Simulation summary

monoclinic ScLu<sub>3</sub>C<sub>2</sub>Cl<sub>4</sub> in Pm, No. 6 was studied in HSE06+D3(BJ), where its volume equals 19 Å³/atom. Within r2SCAN, chalcopyrite zinc tin antimonide (under uniaxial strain of -3% in the [110] direction, other dimensions fixed) is found to have an energy relative to the unstrained cell of 8.419 meV/atom and a uniaxial stress, positive in tension of -2.927 GPa. Within DD-r2SCANH, rhombohedral SnPS<sub>3</sub> in R-3, No. 148 (under uniaxial strain of -3% in the [11-20] direction, other dimensions fixed) is found to have a computed smallest direct gap of 2.633 eV. Within r2SCAN, orthorhombic ZnAg<sub>2</sub>MgBa in Imm2, No. 44 is found to have an energy of formation of -0.2 eV/atom. Within PET-OMat-S (machine-learned potential), Heusler MnCo2Ti in Fm-3m is found to have a volume of 12 Å³/atom. B3AlP3As in Pmm2 was studied in HSE06, where its computed band gap equals 0.7 eV. Within HSE03, rhombohedral Ge<sub>3</sub>Pb<sub>3</sub>C<sub>2</sub> in R3m, No. 160 is found to have a computed band gap of 0.0 eV. tetragonal Mg<sub>4</sub>Na<sub>2</sub>Cs<sub>2</sub>SbAs<sub>3</sub> in I4mm, No. 107 (ε<sub>biax</sub> = -2.4% in the (001) plane) was studied in PBEsol, where its computed smallest direct gap equals 0.921 eV. Ga2Al3P3As2 in R3m (-0.5% biaxial strain in the (0001) plane) was studied in PBEsol (remark: without LO-TO splitting), where its top optical phonon equals 448 cm-1. Within bond-order (force field), monoclinic Zn<sub>2</sub>CdTe<sub>3</sub> in Cc, No. 9 is found to have a bulk modulus of 49 GPa. Within vdW-DF3-opt1, delta-SnAu (remark: without LO-TO splitting) is found to have a top optical phonon of 152 cm-1. Within PBEsol, tetragonal Zn<sub>2</sub>SeTe in I-42d, No. 122 (remark: without LO-TO splitting) is found to have a top optical phonon of 213 cm-1.